First-principles data

crystal & symmetry & case & theory & remark & result \\
\hline
hexagonal Na3Bi & P63/mmc & electrons & HSE06 + spin-orbit coupling & - & Seebeck coefficient α for a doping density of 1e+18/cm³ at 300 K -64 μV K⁻¹ \\
Au$_{2}$Tl$_{2}$P$_{2}$Se$_{6}$ & C2/m, no. 12 & - & r2SCAN+rVV10 & - & EFG V$_{zz}$ (Au) -44.7 ×10²¹ V/m²; η$_{Q}$(Au) 0.19; magnitude of C$_{Q}$(Au) 591 MHz; highest pure quadrupole resonance frequency of gold 297 MHz \\
Fm$\bar{3}$m lead selenide (100)/Fm$\bar{3}$m magnesium oxide (100) interface & - & - & r2SCAN+rVV10 with HSE06 band edges & this method missed its lab check & conduction-band edge of the film above that of the substrate -4.63 eV \\
double perovskite lanthanum magnesium titanate & - & on the r2SCAN structure & G0W0@PBE & - & theoretical smallest direct band-gap energy E$_{g}$,dir 5.21 eV \\
Ir$_{2}$Sr$_{2}$O$_{7}$ & Imma, no. 74 & - & r²SCAN & - & Fermi-level DOS including spin-orbit effects 0.26 per eV per atom \\
RhNi$_{2}$FeN & P4/mmm, no. 123 & - & r2SCAN + spin-orbit coupling & - & MAE per unit volume 1.58 MJ/m³; magnetocrystalline energy 0.18 meV per magnetic atom; anisotropy field B$_{a}$ 3.6 T; hardness parameter κ 1.28; theoretical limit of the magnetic energy product (BH)_max 240 kJ/m³ \\
film of Pm$\bar{3}$m YPd$_{3}$(110) on P3$_{2}$21 silica(01$\bar{1}$1) & - & - & r2SCAN+rVV10 & this method failed a lab check: work of separation & ideal work of separation (W$_{sep}$) 1.51 J/m² \\
VZrBa$_{2}$S$_{6}$ & Fm$\bar{3}$m, no. 225 & - & r²SCAN & - & EFG V$_{zz}$ (Ba) -0.68 ×10²¹ V/m²; η$_{Q}$(Ba) 0.00; magnitude of C$_{Q}$(Ba) 3.86 MHz; highest pure quadrupole resonance frequency of barium 1.93 MHz \\
AuPd$_{2}$Fe & R3m, no. 160 & - & r2SCAN + spin-orbit coupling & - & MAE per unit volume -0.14 MJ/m³; magnetocrystalline energy -0.054 meV per magnetic atom \\
MgCd7O8 & P3m1 & O vacancy, site 1b at 1/3 2/3 0.89, in the growth that favours it most & r2SCAN with HSE06 band edges & further charges may be stable & formation energy E$_{f}$ of the defect with charge 0 for a Fermi level at the top of the valence band -0.01 eV \\
MoN2 & P63/mmc & O on N's site & DD-RSH-CAM & - & trap level E$_{t}$ − E$_{v}$ (+/0) 0.63 eV; trap depth E$_{c}$ − E$_{t}$ (+/0) 0.83 eV; trap level E$_{t}$ − E$_{v}$ (0/-) 0.80 eV; trap depth E$_{c}$ − E$_{t}$ (0/-) 0.66 eV \\
Al$_{4}$TiSc$_{5}$ & P4/mmm, no. 123 & - & r2SCAN + spin-orbit coupling & - & MAE per unit volume 0.014 MJ/m³; magnetocrystalline energy 0.017 meV per magnetic atom \\